Task: estimate the r²SCAN+rVV10 result for an isolated slab with 4 metal-atom layers built from bulk non-polar Pbcn Hf0.5Zr0.5O2 in the (110) orientation (indexed on a 5.0 × 5.7 × 5.2 Å cell, Hf and Zr in alternate planes, with 2 H2O taken up on each face per 39 Å² cell) (remark: not checked against measurements).
Answer: ⟨q_Bader⟩ of cations in cation layer 1 (surface layer = 1, average of both faces) 2.68 e and ⟨q_Bader⟩ of cations in cation layer 2 (surface layer = 1, average of both faces) 2.68 e